Crystal & System & Method & Remark & 29Si isotropic hyperfine interaction at the main spin-bearing atom, charge state +1 [MHz] \\
\hline
an O vacancy near the interface of amorphous SiO2 on monolayer MoS2 & 7.5 Å into the amorphous SiO2 from interface 1, at a site bonded to 2 Si & HSE06+D3(BJ) & one site in one model; this method missed its lab check & -1089.6 \\